Simulation summary

We ran r²SCAN on HSE06 geometries on ruthenium on the zirconium site in baddeleyite (zirconia) (charge -3, spin 1/2, about C1 symmetry, nucleus: Zr with 7 O at 2.12 to 2.30 Å and 1 Ru at 2.68 Å, 2.68 Å from the atom with the most spin) (remark: hardly checked against measurements for such a metal; this charge is never the stable one; the isotropic part lacks core polarization; in a test radical the isotropic part was over 25% off the all-electron value) and found that its b(⁹¹Zr) (axial hf coupling, A∥ = a + 2b) is 0.95 MHz.